Simulation summary

Q: What does PBEsol ΔSCF on r2SCAN+rVV10 geometries give for a Hf atom (in C16H41HfN4; bonded to 4 N, and to O of the surface) of reacted Hf(NEt2)4 (turned into C16H41HfN4 (with H from the slab, on O)) on hydroxylated (-111) surface of monoclinic HfO2 with 2.3 terminal and 2.3 bridging OH groups per nm² (adsorbate coverage of 0.57 per nm²) (remark: its lab check passed, but had no case like this; other products may be lower; less sure for a transition metal in a compound)?
A: The Hf 4f7/2 CLS relative to the substrate component is -1.21 eV.